Al5 Co4 Ru1 in P4/mmm by hybrid DFT (HSE06) => average volume per atom 12 Å3/atom
Al6 As1 Ga2 N4 Sb3 in Cm, ε_[010] = +1.5%, uniaxial by DFT (r2SCAN) => maximum distance from Sb to its first-shell neighbors 2.999 Å, average Poisson strain -0.312 %
B-Ta2O5 in C2/c, ε_[100] = -3%, uniaxial by DFT (r2SCAN) => energy relative to the unstrained structure 9.750 meV/atom, uniaxial normal stress (compression negative) -8.407 GPa
V6NiBi2 in P-62m by PET-OMat-S (machine-learned potential) => shear modulus (VRH average) 33.33 GPa, E_VRH 90.28 GPa, elastic stiffness coefficient c11 151.6 GPa, elastic stiffness coefficient c12 105.5 GPa, elastic stiffness coefficient c13 60.68 GPa, elastic stiffness coefficient c33 175.0 GPa
Au2 Sb1 Sn1 in P4/mmm by hybrid DFT (HSE06) => formation energy from the elements 0.0 eV/atom
Al1 Cu2 Ga1 S4 in I-4, ε_[110] = +3%, uniaxial by DFT (r2SCAN) => electron effective mass m* 0.22 mₑ
Cs2NpI6 in Fm-3m by hybrid DFT (HSE06) (remark: doubtful) => electron effective mass m* 2.72 mₑ
tetragonal BaTiO3, [100]–[001] shear strain: +1.8% by MN15 => calculated smallest direct gap 5.649 eV, median energy of optical transitions 10.74 eV [measured: unstrained BaTiO3 (tetragonal, P4mm): smallest direct gap = 3.05 eV (single crystal, 298 K, from k^2 extrapolation, optical absorption edge)]
Au1 In4 Pd5 in P4/mmm by DFT (PBEsol) => density of states within about 0.2 eV of the Fermi energy 0.354 states/eV per atom
Mo1 Ru2 in C2/m, ε_[100] = +3%, uniaxial by DFT (r2SCAN) => average volume per atom 14 Å3/atom
Ag2CuNTe4 in I-42m by HSEsol => calculated band-gap energy 0.0 eV
Al1 Mn1 Ru1 Zr1 in F-43m by DFT (PBEsol) => elastic stiffness coefficient c12 134.1 GPa, elastic stiffness coefficient c44 96.76 GPa, largest local spin magnetic moment μ_spin 1.960 Bohr magnetons, Voigt-Reuss-Hill Poisson ratio ν_VRH 0.300, longitudinal acoustic velocity (polycrystalline average) 6.046 km/s, speed of sound (shear waves, polycrystal) 3.229 km/s
Fe1 Mn1 Ni3 in Cmcm by PET-OMat-S (machine-learned potential) => shear modulus (VRH average) 68.97 GPa, E_VRH 179.7 GPa, Voigt-Reuss-Hill Poisson ratio ν_VRH 0.303, longitudinal acoustic velocity (polycrystalline average) 5.436 km/s, speed of sound (shear waves, polycrystal) 2.892 km/s, Debye temperature (elastic) 425.6 K
Al5 Au1 Mn4 in P4/mmm by PBEsol+SOC => net magnetic moment μ 0.9 μB/atom
Al1 Cs1 S2 in C2/c by DFT (r2SCAN) => calculated smallest direct gap 4.111 eV
Ge2 Ni1 Pd1 in P21/m, at a pressure of 12 GPa by DFT (r2SCAN) => calculated band-gap energy 0.0 eV
ordered Mg0.5Cd0.5Se in P-6m2 by DFT (r2SCAN) => average volume per atom 26 Å3/atom
Ag1 Co4 Ru2 in R3m by DFT (r2SCAN) => net magnetic moment μ 1.3 μB/atom
Cu2 Sn1 Zr1 in P63/mmc by OFR2 => average volume per atom 17 Å3/atom
N1 Ti1 W1 in P4/nmm by DFT (PBEsol) => elastic stiffness coefficient c33 502.8 GPa, elastic stiffness coefficient c44 108.4 GPa, Voigt-Reuss-Hill Poisson ratio ν_VRH 0.303, longitudinal acoustic velocity (polycrystalline average) 6.181 km/s, speed of sound (shear waves, polycrystal) 3.289 km/s, Debye temperature (elastic) 481.4 K
O6 Pb1 Sr2 Zr1 in Pmna by TPSS => electron effective mass m* 0.40 mₑ
Co10 Ta1 Ti1 in Pmmm by DFT (PBEsol) => net magnetic moment μ 0.8 μB/atom
Ge4 Mn2 Se1 Te5 in C2/m by SevenNet-0 (machine-learned potential) (remark: not the ground state) => average volume per atom 26 Å3/atom
AgMnF3 in Pm-3m, on the lattice of AgZnF3 by PBEsol+DMFT => max. long-lived d moment (PM state) 4.874 Bohr magnetons, largest instantaneous d-electron local moment 4.886 Bohr magnetons